DFT results

We ran r2SCAN meta-GGA on NiAlSi [F-43m] (elements: Al and Si) and found that its energy cost of the most favourable interchange of one aluminum atom and one silicon atom is 0.37 eV.